DFT results

Pd2RhMn2 [Cmmm] | DFT-r2SCAN | bulk modulus 155 GPa
PtRh3Mn4(101) surface [P4/mmm] | DFT-r2SCAN | surface energy 2.17 J/m²
Sn3TiSb5 [Pma2] | r²SCAN+rVV10 | computed band gap 0.00 eV
BiLaO2 [P-1] | r²SCAN+rVV10 | energy of formation -2.50 eV per atom
Ga8Si [P2221] | DFT-r2SCAN | energy of formation 0.06 eV per atom
Cd4Cu13Sb4S20 [P3], nonmagnetic calculation | r²SCAN+rVV10 | volume 19.9 Å³ per atom
VNi2Sn2 [P21/c] | DFT-r2SCAN | volume 16.2 Å³ per atom
Rh2FeCuO5 [P-6m2] | r²SCAN+U | gain of the lowest order found, collinear or not, over the try's own 20.1 meV per magnetic atom | gain of a non-collinear order with the crystal held 24.9 meV per magnetic atom | gain of a non-collinear order over the lowest collinear one 20.1 meV per magnetic atom | lead of the lowest order, collinear or not, over parallel spins 316 meV per magnetic atom
IrLi2TeSe5 [P-1] | DFT-r2SCAN | energy of formation -0.57 eV per atom
Al3Pt2V [R-3m] | DFT-r2SCAN | energy of formation -0.91 eV per atom
HgBH3Te [P31] | HSE06 with spin-orbit coupling | excess of the least direct gap over the band gap by HSE06 with spin-orbit coupling 0.26 eV | narrowing of HSE06's band gap by spin-orbit coupling 0.09 eV
TaNbO5 [Pmc21] | r²SCAN+rVV10 | energy of formation -3.01 eV per atom
GaBa2O3 [P-1] | DFT-r2SCAN | density 5.38 g/cm³ | energy above competing phases 70 meV/atom | cohesive energy 5.05 eV/atom
BaAg4O3 [Pbcm] | DFT-r2SCAN | energy of formation -0.85 eV per atom
In3Rh2Co6Ti4Ge [R-3m] | DFT-r2SCAN (remark: the magnetic order is undecided) | largest atomic moment 1.49 μB | magnetisation 0.00 T | size of the spin polarisation at Fermi level 0.00 % | lead of parallel spins over the best other order -19 meV per magnetic atom
B5C2N5 [P3m1] | DFT-r2SCAN | computed band gap 4.49 eV
ordered PtGe0.5Si0.5 [Pmn21] | DFT-r2SCAN | energy of formation -0.58 eV per atom
Pd2Ca2O5 [Pbam] | DFT-r2SCAN | energy of formation -1.77 eV per atom
Al5PdFe3Li [R3m], double counting: fixed, kelvin: 600 | PBEsol+DMFT at 600 K with a fixed double counting, paramagnetic | paramagnet's gap by DMFT 0.0 eV | mass enhancement by DMFT 1.76 | electronic heat capacity coefficient γ by DMFT, per formula unit 45.4 mJ/(mol K²) | paramagnet's largest lasting local moment along one axis by DMFT 0.79 μB | largest instantaneous local moment along one axis by DMFT 1.82 μB
TlCd5O7H6F5 [P1] | DFT-HSE06 | computed least direct gap 3.06 eV | computed band gap with spin-orbit coupling 2.85 eV
FeLaN2 [I-42d] | DFT-r2SCAN | computed band gap 0.82 eV
B6P [Cmce] | DFT-HSE06 | computed least direct gap 3.65 eV
CrTeI [P41212] | DFT-HSE06 | computed band gap 0.50 eV
Ga4ZnMnTi2 [P4/mmm] | DFT-PBEsol | net moment 0.00 μB per atom